{"compound": "hydroxylated α-cristobalite SiO2(101) (single silanols, 4.9 OH/nm²)", "system": "band of the O-H stretch of hydrogen-bonded OH bonded to Si (one mode per cell) at the reacting site before the step O-Ru(C5H5)* + HCOOH → O-Ru(O2CH)* + CpH (earlier: RuCp2 binds at O-H and loses Cp as CpH), cell area 1.6 nm²", "method": "DFT (PBEsol)", "bond length averaged over the stretching bonds [Å]": 0.996}
{"compound": "sphalerite-structure ZnS:Mg (50 at.% of cations)", "system": "no applied stress, one SQS realization with cell contents Zn24Mg24S48", "method": "HSE06 on r²SCAN+rVV10 geometries", "remark": "this method missed its lab check", "calculated band gap (counting any defect levels) [eV]": 3.91}
{"compound": "amorphous InGaZnO4 of low density (4.75 g/cm³)", "system": "O atom (neighbours Ga at 1.82 Å (which has 4 O), Zn at 1.88 Å (3 O), In at 2.54 Å (4 O); 3.37 Å from the defect) at an O vacancy (charge 0; the missing O was bonded to 2 In and 1 Ga; nearest metals In at 1.5 Å, Ga at 1.9 Å, Zn at 3.0 Å, In at 3.1 Å and Ga at 3.4 Å)", "method": "r²SCAN with half a core hole", "remark": "such values missed their lab check; a learned potential made the glass; includes a lasting rearrangement of the glass", "shift in the O K-edge absorption threshold with respect to the same atom without the defect [eV]": -0.71, "O K-edge NEXAFS centroid shift referenced to the same atom without the defect [eV]": -0.07}
{"compound": "O_i defect in amorphous In-Zn oxide, cation ratio In:Zn = 5:1", "system": "mean of the values at the individual sites", "method": "HISS", "remark": "a learned potential made the glass; not checked against measurements; it may sooner change its charge at most sites; a lower hop is often missed", "lowest single-hop barrier (charge -2, the spare oxide ion moves on) [eV]": 0.92, "lowest single-hop barrier (charge 0, the O-O bond passes to another pair of O) [eV]": 1.90}
{"compound": "4H-SiC", "system": "complex of vanadium substituting for Si and Mg substituting for Si, 4H polytype, charge +1, Cs symmetry, local vibrational mode: the 4th highest of 4, mostly of atoms other than the defect's Mg, in a phonon gap", "method": "r2SCAN meta-GGA", "fractional contribution to the mode kinetic energy from a C neighbour 2.15 Å away from the Mg of the defect": 0.17, "kinetic energy fraction of the mode localized on the larger contributor of the 2 C neighbors at 2.11 Å from the defect Mg": 0.12, "kinetic energy fraction of the mode localized on the smaller contributor of the 2 C neighbors at 2.11 Å from the defect Mg": 0.10, "fractional contribution to the mode kinetic energy from a C neighbour 2.09 Å away from the Mg of the defect": 0.08, "kinetic energy distribution (KED) fraction for one carbon atom in the vicinity of the defect": 0.07, "proportion of the vibrational mode's kinetic energy localised on the magnesium of the defect": 0.02}
{"compound": "the aqueous conversion of [Pb(C2H3N3)2(H2O)3]²⁺ (roughly square pyramidal, singlet, ligand bound by 2 ring N, protonated at ring N ×2) to [Pb(C2H3N3)2(H2O)]²⁺ (trigonal pyramidal, singlet, ligand bound by 2 ring N, protonated at ring N ×2)", "system": "balanced by liquid water; ligand, in any protonation state: 1,2,4-triazole", "method": "ωB97M-V/SMD//B3LYP-D4 with no outer waters", "remark": "not checked against measurements", "standard Gibbs energy difference (products − reactants) at 25 °C [kJ/mol]": -4.4}
{"compound": "hydroxylated wurtzite ZnO(0001), with 5.6 bridging OH per nm²", "system": "Hf atom (bonded to 4 N, and to 2 O of the surface) of intact adsorbed Hf(NMe2)4, coverage 0.92 per nm²", "method": "r²SCAN+rVV10", "remark": "the slab has an unscreened polarization field; a bond of the surface opens", "minimum bond distance r_min(Hf–N) [Å]": 2.09, "maximum bond distance r_max(Hf–N) [Å]": 2.25, "shortest Hf–O bond length to the surface [Å]": 2.21, "longest adsorbate–surface Hf–O bond [Å]": 2.22, "height h above the top non-H atom of the adsorbate-free slab [Å]": 1.7}
{"compound": "Hf at the Σ13 (431)[-111] symmetric tilt grain boundary in bcc Mo", "system": "substituting for Mo 2.9 Å from the boundary plane, one solute atom per 1.01 nm²", "method": "r2SCAN meta-GGA", "remark": "this method missed its lab check", "segregation energy relative to a substitutional site in bulk Mo (negative = favorable segregation) [eV]": 0.15}
{"compound": "B1 MgO", "system": "complex of an O vacancy and B substituting for Mg, charge +1, atom: Mg with 5 O at 2.01 to 2.15 Å and 1 B at 2.37 Å, 2.2 Å from the defect", "method": "r²SCAN ΔSCF", "remark": "such values missed their lab check, which had only other elements; the frozen core may make Mg's shifts 10 to 20% too large", "Mg 2p core-level binding energy shift from the defect-free crystal [eV]": 0.51, "Mg 2p initial-state CLS vs. defect-free bulk [eV]": 0.72, "final-state relaxation contribution to the Mg 2p BE shift from the perfect-lattice value [eV]": -0.21}
{"compound": "Si(111), with one H on each top Si atom", "system": "etch step Cl2(g) → Cl (on a further Si) + Cl (on a further Si), with the surface's Si-Si and Si-Si parted, and Si-H formed (the first reaction of Cl2 near the Ge-Si back bond of (*Si)GeCl3), 1.15 nm² cell", "method": "HSE06-D3(BJ)//r²SCAN+rVV10", "remark": "not checked against measurements", "pre-reaction adsorption energy, negative for a bound state [eV]": -0.28, "energy of the product relative to the separated reactants [eV]": -0.79}
{"compound": "clean m-HfO2(-111)", "system": "C atom (bonded to 3 H and Pt, and to Hf of the surface) of intact adsorbed Pt(MeCp)Me3, θ = 0.76 nm⁻²", "method": "r²SCAN on r²SCAN+rVV10 geometries", "initial-state Bader charge of C (no core hole) [e]": -0.15, "Bader atomic charge q(C) in the core-hole final state, hole charge counted [e]": -1.08, "change in adsorbate Bader electron population from the ground state to the core-hole state (overestimates electron transfer)": 0.11}
{"compound": "Ni at the Σ3 (112)[1-10] symmetric tilt grain boundary in fcc Al", "system": "one solute atom per 0.78 nm²", "method": "r2SCAN meta-GGA", "remark": "only its sign was checked against measurements; may depend on the cell's size", "Rice-Wang change in cleavage work per impurity atom (negative when embrittling), impurity at its minimum-energy site on either cleaved surface [eV]": 0.63, "change in work of separation per unit area (solute at its most stable site on either fracture surface) [J/m²]": 0.13}
{"compound": "reaction AlH3(N(CH3)3)* → AlH2(N(CH3)3)* + H* on Al/Ni-terminated NiAl(110) precovered with 1.2 iPr-amd per nm²", "system": "1.64 nm² cell, iPr-amd: N,N'-diisopropylacetamidinate", "method": "harmonic transition-state theory on r²SCAN+rVV10//rev-vdW-DF2", "remark": "the same calculation in rev-vdW-DF2 missed its lab check on clean surfaces' barriers; may be too fast, as any rise to the separated fragments isn't counted", "log10(k_1/s⁻¹), forward step, T = 200 °C": 12.0, "log10(k_1/s⁻¹), forward step, T = 300 °C": 12.2, "log10(k_1/s⁻¹), forward step, T = 400 °C": 12.3, "decadic logarithm of the reactive sticking coefficient at 300 °C in the absence of blocking by the layer": 0.0}
{"compound": "SiI-elimination step cyclo[C(CH2CH3)(SiI)CHCHCHCH]* → (EtCp)* + SiI* on a Ni/Si-terminated NiSi(010) slab (cell axes ordered b < a < c)", "method": "r²SCAN+rVV10//rev-vdW-DF2", "remark": "not checked against measurements", "reaction energy with each species adsorbed separately [eV]": -0.44}
{"compound": "non-crystalline In–Ga–Zn oxide with [In]:[Ga]:[Zn] = 2:1:1", "system": "nearest metal to an H on metal at an O vacancy holding one H (charge +1)", "method": "LAK ΔSCF on r²SCAN geometries", "remark": "not checked against measurements; a learned potential made the glass; without the cell's charged background, about 0.2 eV higher per unit of positive charge; some sites include a lasting rearrangement of the glass", "lowest shift in Zn 2p core-electron binding energy (ΔCEBE) among 7 zinc sites, measured from the zinc mean in the defect-free film [eV]": 0.20, "highest Zn 2p core-level shift among 7 Zn sites, relative to the mean Zn 2p binding energy of the defect-free film [eV]": 0.89, "relative Zn 2p binding energy (Zn mean in the defect-free film set to zero), mean across the 4 sites with 3 O + 1 H coordination [eV]": 0.46, "relative Zn 2p binding energy (Zn mean in the defect-free film set to zero), mean across the 3 sites with 4 O + 1 H coordination [eV]": 0.41}
{"compound": "unpassivated Ge(100) reconstructed into asymmetric dimers with p(2×2) periodicity", "system": "band of the N-C stretch of CH3 bonded to N (mixed with the rock of CH3 bonded to N; N-C stretch of CH2 bonded to C and N; the 2nd highest in wavenumber of 3 such; one mode per cell) at the reacting site after the step Hf(NEtMe)4 → Hf(NEtMe)3* + NEtMe*, cell area 1.3 nm²", "method": "rev-vdW-DF2", "remark": "not checked against measurements; the product may have lower forms", "I_IR per cell (E ⊥ surface) [km/mol]": 0.0}
{"compound": "H3PO4-mediated Si–N bond hydrolysis in SiF3–N(CH3)2 (SiCN cluster model) in water", "system": "associative attack at 1 molar etchant, with 3 more water molecules included explicitly", "method": "ωB97M-V/C-PCM//B3LYP-D4", "remark": "this method missed its lab check; the change with temperature is unreliable; rough, as its top isn't a saddle; ωB97M-V's Si-N barriers are far below those from measured etch rates", "log10(k_Eyring/s⁻¹) per bond at 80 °C with 1 mol/L etchant": 3.7, "log10(k_Eyring/s⁻¹) per bond at 160 °C with 1 mol/L etchant": 5.4}
{"compound": "gaseous RhCp(N2)", "system": "name: (cyclopentadienyl)(dinitrogen)rhodium", "method": "G0W0@ωB97X-D3(BJ)//ωB97X-D3(BJ)", "remark": "not checked against measurements; a ground state's spin is unsure", "ionization energy of occupied level 1, counted from the highest, degenerate levels grouped [eV]": 6.7, "ionization energy of occupied level 2, counted from the highest, degenerate levels grouped [eV]": 7.0, "ionization energy of occupied level 3, counted from the highest, degenerate levels grouped [eV]": 7.7, "ionization energy of occupied level 4, counted from the highest, degenerate levels grouped [eV]": 8.3, "ionization energy of occupied level 5, counted from the highest, degenerate levels grouped [eV]": 8.6, "ionization energy of occupied level 6, counted from the highest, degenerate levels grouped [eV]": 8.9}
{"compound": "β-Si3N4(0001) surface with 6.0 NH2 and 6.0 NH groups per nm²", "system": "C atom (in a molecule with no bond to the surface; bonded to 3 H and N; one of 8 alike) of intact adsorbed Zr(NMe2)4, θ = 0.67 nm⁻²", "method": "r²SCAN ΔSCF on r²SCAN+rVV10 geometries", "remark": "not checked against measurements", "C 1s core-level shift (CLS) vs. gas-phase Zr(NMe2)4 C bonded to 3 H and N, mean of 8 alike atoms [eV]": -1.00, "initial-state part of the C 1s shift (relative to C bonded to 3 H and N in gaseous Zr(NMe2)4, a mean over 8 such atoms) [eV]": -0.06, "screening part of the C 1s XPS binding-energy shift relative to C bonded to 3 H and one N in gas-phase TDMAZ, averaged over 8 such atoms [eV]": -0.94}
{"compound": "adsorbed AlI3 → adsorbed AlI2 + adsorbed I on Al/Sc-terminated Al3Sc(111) bearing 2.5 Me-amd ligands per nm²", "system": "2.03 nm² cell, Me-amd: N,N'-dimethylacetamidinate", "method": "optB88-vdW//rev-vdW-DF2", "remark": "the same calculation in rev-vdW-DF2 missed its lab check on clean surfaces' barriers", "E_a,app (from the gas-phase reactant) [eV]": -1.98}
{"compound": "bilayer of GaSe-type Ga2SSe (S-Ga-Ga-Se from the bottom) on PtSe2 in AbC BccB stacking", "system": "registry given bottom first, anions in caps, strained to a shared lattice constant a", "method": "rev-vdW-DF2", "remark": "not checked against measurements", "calculated band gap [eV]": 1.25}
{"compound": "BaTiO3 (perovskite, 8 f.u.) with 1 In-for-Ti and 1 Ta-for-Ti substitutions", "system": "most stable ordering identified (Cm), optimized at zero stress", "method": "HSE06 on r²SCAN+rVV10 geometries", "remark": "not checked against measurements", "calculated band gap [eV]": 3.64}
{"compound": "Ru", "space_group": "P63/mmc", "system": "randomly placed Cu atoms on Ru sites, 12.0 per 100 lattice sites", "method": "r²SCAN on PBEsol geometries", "DOS at E_F [states/(eV atom)]": 0.83}
{"compound": "hydrogen interstitial near the heterointerface of an amorphous ZrO2 film on amorphous Al2O3", "system": "distance to interface 2 = 4.2 Å, in a-ZrO2, CN(O) = 1 at q = +1, CN(Zr) = 2 at q = -2", "method": "HISS", "remark": "one site in one model; shallow levels aren't counted", "thermodynamically stable charge state with E_F at the valence band maximum of amorphous ZrO2 [e]": 1, "stable defect charge for the Fermi level at the bottom of the conduction band of amorphous ZrO2 [e]": -2}